| Compound | Space group | Method | Calculated E_g [eV] |
|---|---|---|---|
| cubic NpBa2LiO6 | Fm-3m | r²SCAN+rVV10 | 1.19 |
| MgAl6SiC4O4 | F-43m | r²SCAN | 2.09 |